amorphous SiO2 with 4.1 OH per nm², reaction O-H* + Ru(EtCp)2 → O-Ru(EtCp)* + EtCpH (Ru(EtCp)2 = bis(ethylcyclopentadienyl)ruthenium) at a full inhibitor layer of (diethylamino)trimethylsilane (bound by SiMe3(NEt2) + H* → SiC3H9* + C4H11N; 2.8 per nm²), less one molecule per cell,, 1.45 nm² cell; rev-vdW-DF2//r2SCAN+rVV10 (remark: not checked against measurements; one patch of a glass that a learned potential made; the slab has a lower form); transition-state energy (relative to the separated reactants) 1.63 eV; activation barrier (from the adsorbed state) 2.38 eV; reaction energy (from the separated reactants to the adsorbed products) 0.87 eV; reaction energy (from the separated reactants to the separated products) 1.96 eV